- monoclinic OsCs2H7 (C2/c): r2SCAN calculated band gap 1.18 eV
- monoclinic Sc2Na3SbSe6 (C2/m): r2SCAN shifted to the HSE06 gap refractive index at 589 nm (perpendicular to the ab plane) 2.70, refractive index at 589 nm (along b) 3.21, refractive index at 589 nm (along a) 3.21
- NaPtO3 (R-3): r2SCAN nearest neighbours (Pt–O) 1.98 Å, nearest neighbours (Na–O) 2.28 Å
- MgAl2 (P63/mmc): r2SCAN mean Bader basin volume (Mg) 7.1 Å³, mean Bader basin volume (Al) 24.0 Å³
- Mg2PdBi (Pmma): r2SCAN interband ε2 (0.5 eV) 108, interband ε2 (0.75 eV) 48, interband ε2 (1 eV) 34, interband ε2 (1.25 eV) 23, interband ε2 (1.5 eV) 15, interband ε2 (2 eV) 10
- tetragonal AuAg3Zr4 (P4mm): r2SCAN volume 19.9 Å³ per atom
- trigonal Ga2CuPd2Mg (P-3m1): r2SCAN interband ε2 (3 eV) 8.8, interband ε2 (5 eV) 6.7
- tetragonal Ag2PtY (I4/mmm): r2SCAN reflectance (450 nm) 47 %, reflectance (550 nm) 49 %, reflectance (633 nm) 45 %, reflectance (650 nm) 44 %
- orthorhombic HfAsSe (Immm): r2SCAN reflectance (450 nm) 42 %, reflectance (550 nm) 41 %, reflectance (633 nm) 42 %, reflectance (650 nm) 42 %
- tetragonal GaZn3Au4Sr2 (P-4m2): r2SCAN colour CIELAB (L*) 88, colour CIELAB (a*) 0.00, colour CIELAB (b*) 1, colour CIELAB (C*) 1
- monoclinic Cu2Ca (C2/m): r2SCAN absorption of a small sphere in water (400 to 700 nm) 27 μm²/μm³, absorption of a small sphere in water (700 to 1350 nm) 6.9 μm²/μm³
- YbPuRu2 (R-3m): r2SCAN states at the Fermi level 1.17 per eV per atom
- tetragonal Pd2MnMg (P4/mmm): r2SCAN mean Bader basin volume (Mg) 5.4 Å³, mean Bader basin volume (Mn) 12.5 Å³, mean Bader basin volume (Pd) 21.7 Å³
- monoclinic PuTl3S3 (P2_1/m): r2SCAN+rVV10 shifted to the HSE06 gap refractive index at long wavelengths 2.73, electronic permittivity 7.46, refractive index at 589 nm 2.90, birefringence at long wavelengths 0.089, birefringence at 589 nm 0.109, onset of direct absorption at 1 per μm 1.55 eV
- Mo5NiRh6 (Immm): r2SCAN nearest neighbours (Mo–Rh) 2.67 Å, nearest neighbours (Ni–Rh) 2.68 Å, nearest neighbours (Mo–Mo) 2.70 Å
- triclinic MoWTa3 (P-1): r2SCAN elastic constant (C44) 70.8 GPa, elastic constant (C55) 76.2 GPa, elastic constant (C66) 74.7 GPa, elastic constant (C14) 1.8 GPa, elastic constant (C15) -6.9 GPa, elastic constant (C16) -4.8 GPa